Simulation summary

| Crystal | Symmetry | Theory | Calculated band gap [eV] |
|---|---|---|---|
| CmSbBr<sub>6</sub> | R3, rhombohedral | r2SCAN+rVV10 | 2.99 |
| Cs<sub>2</sub>PbSn | C2/c, monoclinic | r2SCAN+rVV10 | 1.20 |
| Ba<sub>3</sub>AsTe | Fddd, orthorhombic | r2SCAN | 0.00 |
| RbAsCl4 | P-1 | r2SCAN+rVV10 | 3.28 |